Simulation summary

| formula | space group | case | measured | theory | remark | result |
|---|---|---|---|---|---|---|
| AlO$_{3}$Sc | R3m, No. 160 | - | - | GGA-PBEsol | - | calculated energy band gap 4.04 eV |
| S$_{5}$SeW$_{3}$ | Cm, No. 8 | substitutional Nb impurity at the W site (next to 5 S and 1 Se), 1/9 substitution | - | PET-MAD-S 1.6+D3(BJ) (machine-learned potential) | - | substitutional energy -1.15 eV |
| Cd$_{3}$S$_{2}$Se (110) surface | Cmc2$_{1}$, No. 36 | 18.8 Å thick layer | - | Stillinger-Weber (force field) | - | surface energy γ 0.86 J/m2 |
| CdSSe$_{2}$Zn$_{2}$ | Cm, No. 8 | - | - | GGA-PBE | - | E$_{form}$ -0.69 eV atom⁻¹ |
| β-cristobalite O$_{2}$Si | I-42d, No. 122 | substitutional N impurity at the O site, 1/16 substitution | - | r2SCAN meta-GGA | - | M$_{tot}$ per cell 1 μ_B; largest atomic spin magnetic moment 0.549 μ_B |
| CNTi$_{2}$ | P4/mmm, No. 123 | substitutional B impurity at the C site, 1/8 substitution | - | GGA-PBEsol | - | D(E) averaged from about 0.4 eV below to about 0.4 eV above E$_{F}$ 0.298 states/eV per atom |
| AlGaN$_{5}$Sc$_{3}$ | Cmcm, No. 63 | - | - | GGA-PBEsol | doubtful: it includes the strain energy of another functional's geometry | E$_{form}$ -1.46 eV atom⁻¹ |
| YScAlN3 | P3m1 | - | - | r2SCAN meta-GGA | - | calculated E$_{g}$^dir 1.926 eV |
| L12 Ag$_{3}$Au | - | - | - | PET-MAD-S 1.6 (machine-learned potential) | - | volume 17.6 Å3/atom |
| Cd2Zn3S5 | R3m | - | - | PBEsol+D3(BJ) | - | volume 21.2 Å3/atom |
| ordered Ga$_{0.5}$Al$_{0.5}$P (11-20) surface | P3m1, No. 156 | 9.6 Å thick layer | - | GGA-PBEsol | - | surface energy γ 0.84 J/m2 |
| ordered Sn$_{0.5}$Ge$_{0.5}$O$_{2}$ | Cmmm, No. 65 | substitutional P impurity at the O site (next to 1 Ge and 2 Sn), 1/16 substitution | - | GGA-PBEsol | - | lattice parameter a 6.458 Å; unit cell dimension b 6.773 Å; c-axis length 3.193 Å; doped-site bond distance d$_{avg}$, averaged over the 3 nearest neighbours 2.362 Å; volume change per atom 7.777 % |
| CdMnSe2 | R3m | (11-20) surface, 8.6 Å film | - | GGA-PBE | - | surface energy γ 0.31 J/m2 |
| gamma-GaSe | R3m, No. 160 | - | GaSe (phase not stated): formation enthalpy = -35 kcal/mol (298 K, combustion calorimetry) | PET-OMat-S+D3(BJ) (machine-learned potential) | - | E$_{form}$ -0.56 eV atom⁻¹ |
| alpha-AlF$_{4}$Rb | P4/mbm, No. 127 | - | a = 5.125, c = 6.283 Å (TlAlF4-related) | GGA-PBE | - | lattice parameter a 5.229 Å; c-axis length 6.421 Å; crystal density 3.565 g/cm^3; mean NN distance 2.015 Å; shortest nearest-neighbor distance 1.792 Å |
| ScAl3O6 | P-3m1 | (10-10) surface, 5.4 Å film | - | GGA-PBEsol | - | calculated E$_{g}$^dir 3.025 eV |